InGaZnO4 (IGZO) (space group P2/m), gallium monovacancy complexed with a tin atom occupying a gallium lattice site, Ga and Zn ordered in rows, charge -2, atom: O with 2 Zn at 1.91 Å and 1 Sn at 1.98 Å, 2.0 Å from the defect; PBEsol ΔSCF on r²SCAN geometries (remark: such values missed their lab check); core-level O 1s binding-energy shift (relative to the same site in the perfect crystal) -1.11 eV; core-level O 1s binding-energy shift (relative to the mean over O's sites in the perfect crystal) -1.01 eV